Computed values

An ordered monolayer of the sulfonic acid C18H38O3S (R-SO3H → RSO3* + ½ H2, R = octadecyl) on bare Ta(110) was studied in r²SCAN+rVV10 on rev-vdW-DF2 geometries (remark: not checked against measurements; a small difference, which magnifies errors), where its ΔE$_{rxn}$ per additional molecule for a coverage change from 3.72 to 4.35 nm⁻² (exothermic if negative) equals -3.7 eV and its ΔE$_{rxn}$ per additional molecule for a coverage change from 4.35 to 5.21 nm⁻² (exothermic if negative) equals -4.2 eV.